Computed values

At the r²SCAN level, phosphorus substituting for nitrogen (site 1 of 2) in N₃OTi₈ (#12) (1 in every 9 substituted) shows a DOS near EF (about ±0.4 eV) of 0.639 states/eV per atom. According to r²SCAN-L, palladium substituting for gold (site 2 of 3) in ordered LaAu₂Ga₁.₅Al₀.₅ (#21) (1 in every 12 substituted) has a DOS near EF (about ±0.4 eV) of 0.521 states/eV per atom. At the r²SCAN+SOC level, Al₃La₂Pd₄Zn (#21) shows a DOS near EF (about ±0.4 eV) of 0.636 states/eV per atom. According to HSE, a neutral sulfur-on-bismuth antisite in Bi₄SY₅ (#87) (supercell size: 30 atoms) has a DOS near EF (about ±0.4 eV) of 0.267 states/eV per atom. According to HSE, Hf₃Ru₄Ta (#123) has a DOS near EF (about ±0.4 eV) of 0.421 states/eV per atom. At the GGA-PBEsol level, Al₃Zr₂ (#43) shows a DOS near EF (about ±0.4 eV) of 0.589 states/eV per atom. At the OFR2 level, bismuth substituting for tin in Al₅Ba₅Sn (#187) (1 in every 4 substituted) shows a DOS near EF (about ±0.4 eV) of 0.385 states/eV per atom. According to GGA-PBEsol, a neutral Zr-on-Ni antisite (site 4 of 4) in Zr2FeNi9 (P4/mmm) (48-atom cell) has a DOS near EF (about ±0.4 eV) of 0.519 states/eV per atom, a spin polarisation near the Fermi level of -27.59 %, a M_tot per cell of 16.61 μ_B and a maximum local spin moment of 2.982 μ_B. According to r²SCAN+rVV10, a neutral La vacancy (14-fold site) in La5Ga2Sn (I4/mcm) (32-atom cell) has a DOS near EF (about ±0.4 eV) of 0.998 states/eV per atom. According to BEEF-vdW, NbTe₈Zr₃ (#166) has a DOS near EF (about ±0.4 eV) of 0.479 states/eV per atom. At the GGA-PBEsol level, Cd substituting for Mg in Ca2MgPt4Al3 (P-4m2) (1 in 4) shows a DOS near EF (about ±0.4 eV) of 0.420 states/eV per atom. According to GGA-PBEsol, lead substituting for bismuth in BaBiP₂Pd₄ (#123) (1 in every 4 substituted) has a DOS near EF (about ±0.4 eV) of 0.644 states/eV per atom. According to GGA-PBEsol, iron substituting for hafnium in HfNiPt₂ (#123) (1 in every 8 substituted) has a DOS near EF (about ±0.4 eV) of 0.406 states/eV per atom, a spin polarisation near the Fermi level of -29.88 %, a M_tot per cell of 4.79 μ_B and a maximum local spin moment of 3.408 μ_B. At the optB86b-vdW level, Al₂PTi₆ (#189) shows a DOS near EF (about ±0.4 eV) of 0.978 states/eV per atom. According to r²SCAN+SOC, a neutral nickel-site vacancy (site 2 of 3) in Ni₇Ta (#187) (supercell size: 24 atoms) has a DOS near EF (about ±0.4 eV) of 1.317 states/eV per atom. At the r²SCAN level, a neutral Mg vacancy (11-fold site) in Mg5Sn2 (C2/c) (28-atom cell) shows a DOS near EF (about ±0.4 eV) of 0.318 states/eV per atom. According to r²SCAN, zirconium substituting for lanthanum in CaLaP₂Pd₅ (#123) (1 in every 4 substituted) has a DOS near EF (about ±0.4 eV) of 0.274 states/eV per atom. According to r²SCAN, Co₂IrSc₄ (#166) has a DOS near EF (about ±0.4 eV) of 0.619 states/eV per atom. According to GGA-PBEsol, filled skutterudite Co₄Sb₁₂Sn has a DOS near EF (about ±0.4 eV) of 0.357 states/eV per atom. At the GGA-PBEsol level, a neutral rhodium-site vacancy in Pt₂RhRu₃ (#156) (supercell size: 54 atoms) shows a DOS near EF (about ±0.4 eV) of 1.067 states/eV per atom. At the HSE level, a neutral vanadium-on-ruthenium antisite in Ir₆RuV (#123) (supercell size: 32 atoms) shows a DOS near EF (about ±0.4 eV) of 0.630 states/eV per atom. According to GGA-PBEsol, Al₈Mo₂W (#12) has a DOS near EF (about ±0.4 eV) of 0.196 states/eV per atom. According to r²SCAN+D3(BJ), a neutral Li interstitial in Zr2VS4Te2 (Cm) (27-atom cell) has a DOS near EF (about ±0.4 eV) of 0.316 states/eV per atom, a spin polarisation near the Fermi level of 61.10 %, a M_tot per cell of 5.003 μ_B and a maximum local spin moment of 1.649 μ_B. At the MS0 level, iodine substituting for sulfur (next to 3 Nb) in MoNbS₂Se₂ (#44) (12.5% I doping) shows a DOS near EF (about ±0.4 eV) of 0.275 states/eV per atom.